Calculated properties

According to GW (G₀W₀@HSE06), K2AgRhH6 (P-3m1) (on the lattice of Rb2AgRhH6) has a calculated E_gap of 4.53 eV.